compound & space group & system & functional & remark & frequency of the lowest Γ-point optical mode (negative values denote imaginary frequencies) [cm-1] \\
\hline
trigonal CoCu5 & P-3m1, trigonal & - & EAM (force field) & - & 53.75 \\
orthorhombic ditantalum pentoxide & Cmmm, orthorhombic & +1.6% biaxial strain parallel to (001), zero out-of-plane strain & PBEsol & - & -55.14 \\
WMo & Cmme & at 3 GPa & PBEsol & - & 106.0 \\
tetragonal strontium titanium trioxide & I4/mcm, tetragonal & (001) biaxial strain, ε = -3% & rigid-ion Morse (force field) & doubtful & 173.8 \\
theta-tantalum(III) nitride & P-6m2, hexagonal & - & PBE & - & 511.5 \\
Sn2CO2 & - & sheet & PBEsol & - & 107.4 \\
Ru2FePb & Fm-3m & - & PBE & - & 159.9 \\
hcp iridium & P63/mmc, hexagonal & - & RPBE & - & 106.5 \\